{"compound": "hexagonal Y3TiSb5", "space_group": "P6_3/mcm, hexagonal", "method": "the learned potential PET-MAD, at its own relaxed structure and not DFT's", "mean atomic volume of the MLFF-optimized structure [Å³/atom]": 25.42, "MLFF-predicted E_form after MLFF relaxation [eV per atom]": -0.982, "formation energy with respect to competing phases, with relaxations and energies from the same ML interatomic potential [meV/atom]": 95}
{"compound": "monoclinic Bi2ScGaO6", "space_group": "Cm, monoclinic", "method": "vdW-DF3-opt2", "volumetric mass density [g/cc]": 7.43, "formation energy with respect to competing phases [meV/atom]": 49}